{"compound": "Nb1 Rh1 V1", "space_group": "No. 74", "method": "r²SCAN", "N(E_F) [per eV per atom]": 0.95}
{"compound": "Pt12 Sn3 Ti1", "space_group": "No. 123", "method": "r²SCAN", "per-atom electron population of the occupied Ti(3d) states": 2.7, "mean energy of the filled titanium 3d states measured from the Fermi level [eV]": -3.36, "per-atom electron population of the occupied Pt(5d) states": 9.0, "mean energy of the filled platinum 5d states measured from the Fermi level [eV]": -3.67, "per-atom electron population of the occupied Sn(5s) states": 1.4, "mean energy of the filled tin 5s states measured from the Fermi level [eV]": -8.43}